Computed values

LaZr$_{2}$Sn in Cmcm, (0 0 1)-oriented surface, t$_{film}$ = 6.6 Å by DFT-r2SCAN => calculated E$_{g}$ 0.00 eV
Fe$_{2}$Co$_{5}$Ni$_{5}$ in C2/m, neutral Fe$_\text{Ni}$ center (next to 5 Co, 3 Fe and 4 Ni), 36-atom supercell, elemental reference states by DFT-r2SCAN => E$_{form}$ 0.11 eV
TiMo$_{11}$ in Cmmm, (0 1 0)-oriented surface, t$_{film}$ = 13.2 Å by DFT-PBEsol => average DOS within approximately ±0.2 eV of the Fermi level 0.687 states/eV per atom
MgMnSi in P4/nmm, (1 0 0)-oriented surface, t$_{film}$ = 9.5 Å by DFT-PBEsol => average DOS within approximately ±0.2 eV of the Fermi level 0.701 states/eV per atom, spin polarization around the Fermi energy -13.32 %, maximum spin magnetic moment on a single atom 2.506 Bohr magnetons
MgAg3 in P63/mmc, (0001) surface, 9.5 Å film by DFT-r2SCAN (remark: doubtful) => work function φ 4.31 eV
1T-calcium iodide, two-dimensional crystal, 4 monolayers by rVV10 => calculated E$_{g}$ 3.38 eV [expt.: bulk CaI2 (P-3m1): band gap 6.0 eV]
PuRu$_{3}$C in Pm$\bar{3}$m, Hf$_\text{Pu}$ center, 25% Hf doping by DFT-PBEsol => spin polarization around the Fermi energy 70.82 %
SrIn2P2 in R-3m, As substituting for P, 1 in 14 by DFT-PBEsol => substitution energy 0.05 eV
LiLaAu$_{2}$Zn$_{2}$ in C2/m by DFT-r2SCAN => mean atomic volume 19.8 A^3/atom
AgTl2VCl6, (10-10) film, about 12 Å thick (on the ordered crystal's own axes), with Br for the outermost Cl by DFT-PBEsol => net magnetic moment μ 0.20 μB per atom
K$_{2}$PtSb$_{2}$ in Cmcm, (0 1 0)-oriented surface, t$_{film}$ = 14.5 Å by r2SCAN+D3(BJ)-ATM => IP 2.36 eV
CoAl$_{2}$TeO$_{8}$ in Cmmm by DFT-PBEsol => average DOS within approximately ±0.4 eV of the Fermi level 0.195 states/eV per atom, spin polarization around the Fermi energy -66.59 %, G$_{Hill}$ 125.2 GPa, aggregate Young's modulus Y (VRH) 314.6 GPa, maximum spin magnetic moment on a single atom 0.607 Bohr magnetons, polycrystalline Poisson's ratio ν (Hill average) 0.257